Computed values

compound & space group & system & functional & density of states within about 0.2 eV of the Fermi level [states/eV per atom] \\
\hline
niobium (Nb) & Fd-3m, No. 227 & (111) face, film thickness 6.6 Å & vdW-DF2 & 1.040 \\